At the rVV10 level, manganese substituting for magnesium (site 1 of 4) in rhombohedral Ca3Mg8La (R3m, no. 160) (1 of 32 replaced) shows a density of states within about 0.4 eV of the Fermi level of 0.781 states/eV per atom, a spin polarisation near the Fermi level of -4.65 %, a net spin moment of the cell of 3.715 μB and a largest spin moment on one atom of 3.689 μB.

According to r2SCAN, indium substituting for silicon in hexagonal Hf5Si3 (P6_3/mcm, no. 193) (1 of 12 replaced) has a density of states within about 0.4 eV of the Fermi level of 0.451 states/eV per atom.

At the r2SCAN level, zinc substituting for cobalt (12-fold site) in γ′-Co4N (1 of 32 replaced) shows a density of states within about 0.4 eV of the Fermi level of 0.849 states/eV per atom, a spin polarisation near the Fermi level of -77.03 %, a net spin moment of the cell of 51.03 μB and a largest spin moment on one atom of 2.097 μB.

According to MGGAC, a neutral Ni interstitial in Pt3NiAl5 (P3m1) (36-atom cell) has a density of states within about 0.4 eV of the Fermi level of 0.504 states/eV per atom.

At the vdW-DF level, tetragonal Hf2TaPt9 (P4/mmm, no. 123) shows a density of states within about 0.4 eV of the Fermi level of 0.651 states/eV per atom.

According to PBEsol, monoclinic Al4AsPSb2 (P2/m, no. 10) has a density of states within about 0.4 eV of the Fermi level of 0.351 states/eV per atom and an energy of mixing from Al2AsSb and Al2PSb in the R-3m structure of 4.103 meV/atom.

At the SOGGA11 level, tetragonal SrCuScN (P4/nmm, no. 129) shows a density of states within about 0.4 eV of the Fermi level of 0.384 states/eV per atom.

According to PBEsol, Pb substituting for Al in FeAlSi (I4mm) (1 in 9) has a density of states within about 0.4 eV of the Fermi level of 0.423 states/eV per atom, a spin polarisation near the Fermi level of -12.34 %, a net spin moment of the cell of 9.124 μB and a largest spin moment on one atom of 1.262 μB.

According to HSE06, Si substituting for Ga (next to 6 Co and 2 Fe) in FeCo5Ga6 (C2/m) (1 in 12) has a density of states within about 0.4 eV of the Fermi level of 0.202 states/eV per atom.

At the HSE06 level, Ta2Pd18InGa3 (I4/mmm) shows a density of states within about 0.4 eV of the Fermi level of 0.241 states/eV per atom.

According to r2SCAN, trigonal Nb3WMn8 (P3m1, no. 156) has a density of states within about 0.4 eV of the Fermi level of 1.352 states/eV per atom.

According to HSE12s, tetragonal IrCoNi2Al4 (I4mm, no. 107) has a density of states within about 0.4 eV of the Fermi level of 0.267 states/eV per atom.

According to PBEsol, a neutral hafnium-on-antimony antisite (next to 3 Hf and 3 Zr) in trigonal HfZr3Sb2As2 (P3m1, no. 156) (32 atoms per supercell) has a density of states within about 0.4 eV of the Fermi level of 0.496 states/eV per atom.

According to PBEsol, silicon substituting for aluminum in rhombohedral MgLaPt4Al2 (R-3m, no. 166) (1 of 8 replaced) has a density of states within about 0.4 eV of the Fermi level of 0.374 states/eV per atom.

According to PBEsol, lead substituting for vanadium (14-fold site) in orthorhombic Ta3NbV6Si6 (Amm2, no. 38) (8.33% Pb doping) has a density of states within about 0.4 eV of the Fermi level of 0.728 states/eV per atom.

According to mBEEF, sulfur substituting for oxygen (site 5 of 7) in monoclinic LaTi3O7 (P2_1/m, no. 11) (1 of 28 replaced) (remark: doubtful: the average over energy may be far from the value at the Fermi level itself, and can even change the other way) has a density of states within about 0.4 eV of the Fermi level of 0.311 states/eV per atom.

According to LDA, phosphorus substituting for nitrogen (next to 3 Mo and 2 Zr) in hexagonal ZrMoN2 (P-6m2, no. 187) (1 of 16 replaced) has a density of states within about 0.4 eV of the Fermi level of 0.459 states/eV per atom.

According to HSE06, a neutral titanium vacancy (14-fold site) in orthorhombic Ti3Ru4Al (Pmmm, no. 47) (32 atoms per supercell) has a density of states within about 0.4 eV of the Fermi level of 0.388 states/eV per atom.

At the PBEsol level, monoclinic Li2BaCd2Ge2 (C2/m, no. 12) shows a density of states within about 0.4 eV of the Fermi level of 0.268 states/eV per atom.

According to HSE06, ZrSc3Ir6In4 (Pm) has a density of states within about 0.4 eV of the Fermi level of 0.480 states/eV per atom.

At the r2SCAN level, Ni substituting for Au (site 2 of 4) in Au9AgIn2 (P4/mmm) (1 in 18) shows a density of states within about 0.4 eV of the Fermi level of 0.326 states/eV per atom.

At the HISS level, Ag substituting for Pd in Sr6PdZn (P-31c) (1 in 4) shows a density of states within about 0.4 eV of the Fermi level of 0.784 states/eV per atom.

According to HISS, monoclinic Ta5Nb3N12 (Pm, no. 6) (remark: doubtful: the cells may differ in a second way, such as a distortion that only some of them made, so their differences needn't come from the stated change) has a density of states within about 0.4 eV of the Fermi level of 0.176 states/eV per atom.

According to PBEsol, titanium substituting for indium in TiAl3-type Pd3In (I4/mmm, no. 139) (1 of 8 replaced) has a density of states within about 0.4 eV of the Fermi level of 0.547 states/eV per atom.

At the HSEsol level, RuRhPt2Al4 (P4mm) shows a density of states within about 0.4 eV of the Fermi level of 0.204 states/eV per atom.

At the optB88-vdW level, a neutral aluminum-on-nickel antisite in tetragonal NiCu2Al4 (I4/mmm, no. 139) (28 atoms per supercell) shows a density of states within about 0.4 eV of the Fermi level of 0.268 states/eV per atom.

According to PBEsol, neutral oxygen in an interstitial position in orthorhombic CaAu2 (Imma, no. 74) (24 atoms per supercell) has a density of states within about 0.4 eV of the Fermi level of 0.299 states/eV per atom.

At the r2SCAN level, 1T-NbS2 (P-3m1, no. 164) shows a density of states within about 0.4 eV of the Fermi level of 0.523 states/eV per atom.

At the HSE06 level, zirconium substituting for niobium (7-fold site) in orthorhombic Nb2B3 (Cmcm, no. 63) (12.5% Zr doping) shows a density of states within about 0.4 eV of the Fermi level of 0.234 states/eV per atom.

According to PBEsol, a neutral zinc-on-copper antisite (site 2 of 2) in orthorhombic Cu4ZnAl3 (Pmma, no. 51) (32 atoms per supercell) has a density of states within about 0.4 eV of the Fermi level of 0.210 states/eV per atom.

At the PBEsol level, Si substituting for Ge (12-fold site) in LaGe3 (R-3m) (11.1% Si) shows a density of states within about 0.4 eV of the Fermi level of 0.421 states/eV per atom.

According to HSE06+D3(BJ), neutral interstitial titanium in trigonal TiPt4Se5Te5 (P3m1, no. 156) (45 atoms per supercell) has a density of states within about 0.4 eV of the Fermi level of 0.281 states/eV per atom, a spin polarisation near the Fermi level of 21.77 %, a net spin moment of the cell of 3.593 μB and a largest spin moment on one atom of 1.321 μB.